## RaAc2PdO5 [P4/mbm]
r2SCAN meta-GGA results
average electron effective mass: 4.70 m₀

## Na2LiBiBr6 [R3]
r2SCAN+rVV10 results
average electron effective mass: 1.20 m₀

## LiPbPaS4 [Imma]
r2SCAN+rVV10 results
average electron effective mass: 7.10 m₀

## K2Cd3F8 [C2/m]
r2SCAN meta-GGA results
average electron effective mass: 0.61 m₀